Within r2SCAN+rVV10, a slab model of the tetragonal ZrO2 (110) surface (P42/nmc, free-standing, 6 cation layers) (indexed on a 3.6 × 3.6 × 5.2 Å cell, with 1 NH3 taken up on each face per 26 Å² cell) (remark: the same calculation in HSE06 missed its lab check; it may have no barrier to the lower form; sensitive to the arrangement of H; only metastable; the k-mesh can miss a band edge) is found to have an ionisation energy from the bulk band edge (face with the higher vacuum level) of 6.72 eV and an ionisation energy from the bulk band edge (face with the lower vacuum level) of 6.67 eV.
Within r2SCAN+rVV10, a free-standing (001) film of 4 cation layers cut from polar orthorhombic (Pca21) HfO2 (polar axis c, 1×2 cell, with 1 × (O²⁻ added on the positive face and O²⁻ taken off on the negative face) per 52 Å² cell, faces named by its polarization as cut) (remark: not checked against measurements; the film left that phase as it relaxed, and what it became depends on the search; the k-mesh can miss a band edge) is found to have an IP of the P+ surface of 7.41 eV, an E_vac − E_VBM at the negative polar surface of 7.12 eV, an E_ea (positively polarised face) of 3.68 eV, an electron affinity (negative polarization face) of 3.38 eV and a calculated VBM–CBM gap (counting any surface states) of 3.74 eV.
a slab model of the tetragonal Hf0.5Zr0.5O2 (001) surface (P42/nmc, free-standing, 5 cation layers) (indexed on a 3.6 × 3.6 × 5.2 Å cell, Hf and Zr in alternate planes, bare) was studied in HSE06 on r2SCAN+rVV10 geometries (remark: this method missed its lab check; the k-mesh can miss a band edge), where its bulk-referenced ionization potential (average of the two surfaces) equals 8.91 eV.
I41/amd TiO2 (anatase) as a freestanding (112) slab 6 cation layers thick (with 2 H2O taken up on each face per 29 Å² cell) was studied in r2SCAN+rVV10 (remark: not checked against measurements; sensitive to the arrangement of H; the k-mesh can miss a band edge), where its IP (average of both sides) equals 6.61 eV, its mean electron affinity of the two faces equals 3.91 eV and its calculated VBM–CBM gap (counting any surface states) equals 2.70 eV.
Within one-shot HSE06 on r2SCAN+rVV10 orbitals and geometries, a free-standing (0001) film of 4 cation layers cut from hexagonal (P-3m1) La2O3 (indexed on a 3.9 × 3.9 × 6.1 Å cell, 2×2 cell, with 3 H2O taken up on each face per 53 Å² cell) (remark: not checked against measurements; the film left that phase as it relaxed, and what it became depends on the search; the phase may yet survive in DFT; sensitive to the arrangement of H; the k-mesh can miss a band edge) is found to have an IP (average of both sides) of 5.19 eV, a mean electron affinity of the two faces of 0.83 eV and a calculated VBM–CBM gap (counting any surface states) of 4.35 eV.
Within one-shot HSE06 on r2SCAN+rVV10 orbitals and geometries, a slab model of the monoclinic HfO2 (-111) surface (P21/c, free-standing, 6 cation layers) (2×1 cell, bare, doped with 1 Si for Hf per 87 Å² cell, dopants in the outermost cation layer) (remark: not checked against measurements; the k-mesh can miss a band edge) is found to have an ionization energy of the surface near the dopants of 8.04 eV, an ionization energy at the surface far from the dopants of 7.60 eV, an E_vac − E_CBM at the surface near the dopants of 2.63 eV, an electron affinity χ on the far side of the film of 2.18 eV and a calculated VBM–CBM gap (counting any surface states) of 5.42 eV.
Within one-shot HSE06 on r2SCAN+rVV10 orbitals and geometries, a free-standing (0001) film of 8 cation layers cut from layered hexagonal (P63/mmc) AlN (indexed on a 3.3 × 3.3 × 4.1 Å cell, bare) (remark: this method missed its lab check; the k-mesh can miss a band edge) is found to have a bulk-referenced ionization potential (average of the two surfaces) of 5.58 eV.
Within one-shot HSE06 on r2SCAN+rVV10 orbitals and geometries, a free-standing α-Al2O3(11-20) slab (corundum, R-3c) with 2 cation layers (indexed on a 4.8 × 4.8 × 13.0 Å cell, bare) (remark: this method missed its lab check; it may have no barrier to the lower form; only metastable; the k-mesh can miss a band edge) is found to have a bulk-referenced ionization potential (average of the two surfaces) of 9.24 eV.